{"formula": "BaMg4Cd2", "sg": "P42/mnm", "xc": "r2SCAN meta-GGA", "ratio of the second-greatest to the greatest of the three principal plasma energies": 0.85, "share of sunlight that a flat surface absorbs [%]": 26, "transmittance of daylight through a film 10 nm thick [%]": 26, "plasmonic quality −ε1/ε2 at 350 nm": 1.68, "reflectance at 350 nm [%]": 71, "contrast of the reflectance between polarisations at 350 nm [points]": 5}
{"formula": "AlSi7C8", "sg": "F-43m", "case": "(1 1 1)-oriented surface", "xc": "r2SCAN meta-GGA", "surface energy [J/m2]": 3.1}
{"formula": "WCoPt", "sg": "Imm2", "xc": "r2SCAN meta-GGA", "net magnetic moment [μB/atom]": 0.0}
{"formula": "NaNbO2", "sg": "P63/mmc", "xc": "r2SCAN+rVV10", "formation energy [eV/atom]": -2.5}